Calculated properties

Q: What does rev-vdW-DF2 give for C2As2F12N2Te4 (P2_1/c) (remark: doubtful)?
A: The hole conductivity effective mass (directional harmonic mean) is 4.122 m₀.

Q: What does rev-vdW-DF2 give for CdMg2Cl6 (C2/m)?
A: The hole conductivity effective mass (directional harmonic mean) is 2.524 m₀.

Q: What does HSE06 give for NaLi3Nb4O12 (Im-3m) (remark: doubtful)?
A: The hole conductivity effective mass (directional harmonic mean) is 1.495 m₀.

Q: What does r²SCAN give for ordered Mg0.125Cd0.75Zn0.125S (P-42m) (pressure: 2 GPa)?
A: The hole conductivity effective mass (directional harmonic mean) is 0.432 m₀.

Q: What does r2SCAN+rVV10 give for Sn2ZrS3Se3 (R3)?
A: The hole conductivity effective mass (directional harmonic mean) is 0.440 m₀.

Q: What does PBEsol give for Mg2C (Fm-3m) (remark: doubtful)?
A: The hole conductivity effective mass (directional harmonic mean) is 0.339 m₀.

Task: estimate the HSE06 result for tetragonal TiCaO3 perovskite (+0.8% [100] uniaxial strain) (remark: doubtful).
Answer: hole conductivity effective mass (directional harmonic mean) 1.718 m₀

Task: estimate the mBEEF result for Y2SrF8 (P4/mmm) (remark: doubtful).
Answer: hole conductivity effective mass (directional harmonic mean) 2.900 m₀

Q: What does TASK give for SnO (Pmn2_1) (shear strain of +5.4% between the [001] and [010] directions)?
A: The hole conductivity effective mass (directional harmonic mean) is 0.732 m₀.

Task: estimate the PBEsol+D3(BJ) result for HBr phase III (Cmc2_1) (+2.4% equibiaxial strain in (001)).
Answer: hole conductivity effective mass (directional harmonic mean) 1.354 m₀

Task: estimate the r²SCAN result for Al2Ga2Sc3N7 (R3m).
Answer: hole conductivity effective mass (directional harmonic mean) 0.609 m₀

Task: estimate the PBEsol result for Zr3Ba4O10 (I4/mmm) (pressure: 12 GPa) (remark: doubtful).
Answer: hole conductivity effective mass (directional harmonic mean) 1.655 m₀

Q: What does rVV10 give for C14H12F12I2N2 (P-1) (pressure: 6 GPa) (remark: doubtful)?
A: The hole conductivity effective mass (directional harmonic mean) is 2.823 m₀.

Task: estimate the PBEsol result for CsLuCdTe3 (Cmcm).
Answer: hole conductivity effective mass (directional harmonic mean) 0.313 m₀

Task: estimate the r2SCAN+D3(BJ) result for ordered In0.75Ga0.25S (Cm) ((100) in-plane biaxial strain of +2%, no out-of-plane cell relaxation).
Answer: hole conductivity effective mass (directional harmonic mean) 0.340 m₀, strain energy 6.677 meV/atom and mean in-plane normal stress in the tension-positive convention 2.130 GPa

Q: What does PBEsol give for Li3POSe3 (Cm)?
A: The hole conductivity effective mass (directional harmonic mean) is 0.990 m₀.